Calculated properties

compound  case  functional  remark  result
the reaction SiH3SiHSiH3* → SiH3SiH* + SiH3* on Si-terminated IrSi(011) (axes b < a < c)  -  RPBE//rev-vdW-DF2  not checked against measurements; an adsorbate has partly split  ΔE_rxn (species adsorbed separately) -0.64 eV
loss of one H atom from adsorbed CH3CHCH to the N/Ti-terminated TiN(100) surface, leaving CH2CHCH* and H*  -  rev-vdW-DF2  not checked against measurements  ΔE_rxn (species adsorbed separately) 1.07 eV
O-transfer step from adsorbed WOF4 to the W(110) surface, WOF4* → WF4* + O*  -  r²SCAN+rVV10//rev-vdW-DF2  this method puts whole depositions too far uphill  ΔE_rxn (species adsorbed separately) -1.10 eV
the reaction BBB* → B2* + B* on Si-terminated tetragonal MoSi2(112)  -  rev-vdW-DF2  not checked against measurements; the surface itself rearranges; an adsorbed atom has sunk below the surface  ΔE_rxn (species adsorbed separately) 0.25 eV
hydrogenated amorphous SiCN with 39 atomic percent hydrogen (simulated as Si36N22C28H54)  reaction Si-N + HCl → Si-Cl + H-N of one molecule with one Si-N bond, at one 1.79 Å bond picked for a low product and as typical, with the attacked Si bonded to 4 N, and the leaving N to 3 Si at angles of 112° and 127° to the bond  rev-vdW-DF2 on r²SCAN+rVV10 geometries  the same calculation in r2SCAN+rVV10 missed its lab check on reaction energies; the glass is a bond-switching model  E(product) − E(empty glass) − E(free molecule) -1.45 eV
loss of one I atom from adsorbed AlFI to the Al/Ir-terminated IrAl(110) surface, leaving AlF* and I*  -  RPBE//rev-vdW-DF2  this method puts whole depositions too far uphill  ΔE_rxn (species adsorbed separately) -0.45 eV
H atom transfer from adsorbed CHNH to the Al-terminated Al3Ti(110) surface, leaving CNH*  -  RPBE//rev-vdW-DF2  not checked against measurements  ΔE_rxn (species adsorbed separately) 0.58 eV
reaction Cu(P(CH3)3)(acac)* → Cu(P(CH3)3)* + acac* on Al-terminated θ-CuAl2(001)  acac: acetylacetonate  RPBE//rev-vdW-DF2  this method puts whole depositions too far uphill; a bond is so stretched that an adsorbate may be little more than its pieces; the surface itself rearranges  ΔE_rxn (species adsorbed separately) -0.83 eV
SiH* → H* + Si* on SiCl-precovered Mo(110) (7.1 SiCl/nm²)  periodic surface cell of 1.12 square nanometres  rev-vdW-DF2  not checked against measurements  ΔE_rxn (species adsorbed separately) 0.66 eV
NH* + * → H* + N* on Si-terminated Mo5Si3(110), with * a surface site  -  optB88-vdW//rev-vdW-DF2  not checked against measurements  ΔE_rxn (species adsorbed separately) 0.22 eV
the reaction C2H5* → C2H4* + H* on Ru(10-15)  -  rev-vdW-DF2  not checked against measurements  ΔE_rxn (species adsorbed separately) -0.53 eV
Co adatom formation via Co(CH3N(CH2)CH2CH2N(CH3)CH3)* → Co* + CH3N(CH2)CH2CH2N(CH3)CH3* on the Si-terminated (111) face of CoSi2  -  rev-vdW-DF2  this method puts whole depositions too far uphill  ΔE_rxn (species adsorbed separately) 0.30 eV